Computed values

Formula	Symmetry	System	Functional	Remark	Result	expt.
ordered In₀.₈Ga₀.₂P	Imm2, #44	(100) surface, 4.1 Å film	PBEsol	-	surface energy 0.6 J/m2	-
In₃Ga₂AlP₆	P1, #1	-	PBEsol	-	lattice constant a 5.649 Å; lattice constant b 6.947 Å; lattice constant c 8.013 Å	-
ordered Hf₀.₅Ti₁.₅N	Amm2, #38	-	PBEsol+SOC	-	density of states within about 0.4 eV of the Fermi level 0.516 states/eV per atom	-
3R-MoSe₂	R3m, #160	two-dimensional structure, 2 layers	HSE06@PBE	doubtful	ionization energy 5.2 eV	-
rhombohedral Bi	-	(0001) surface, 15.5 Å film	PBEsol+SOC	doubtful: it includes the strain energy of another functional's geometry	surface energy 0.3 J/m2	Bi (phase not stated): mean surface energy 0.55 J/m² (523 K)
ordered Sc₀.₇₅In₀.₂₅N	Pmmm, #47	Cd_In center, 1 in 4	PBE	-	substitution energy 1.6 eV	-
RuGe	Pm3̄m, #221	-	r²SCAN	-	bulk modulus 232 GPa	-
RuNiGe₂	P2₁, #4	-	PBE	-	lowest optical phonon at the zone centre (negative if imaginary) 103.3 cm⁻¹	-
ordered Sn₀.₄Ge₀.₆	Cm, #8	-	PBEsol	-	formation energy 0.0 eV/atom	-
HfTiTa₂O₈	I4/mmm, #139	-	r²SCAN	doubtful: it includes the strain energy of another functional's geometry	energy of mixing from HfTaO4 and TiTaO4 in the P4/mmm structure -29.33 meV/atom	-
MnCoGe	P6₃/mmc, #194	(112̄0) surface, 4.0 Å film	PBEsol	-	work function 4.7 eV	-
C14 Laves phase ZrRu₂	-	(101̄0) surface, 8.9 Å film	r²SCAN	-	work function 3.9 eV	-